Calculated properties

When CoMoY$_2$Si$_2$C [#8] is calculated with r2SCAN, the reflectance (450 nm) is 47 %, the reflectance (550 nm) is 47 %, the reflectance (633 nm) is 50 % and the reflectance (650 nm) is 50 %. We ran r2SCAN on dimanganese nitride [#136] and found that its reflectance (450 nm) is 42 %, its reflectance (550 nm) is 46 %, its reflectance (633 nm) is 47 % and its reflectance (650 nm) is 48 %.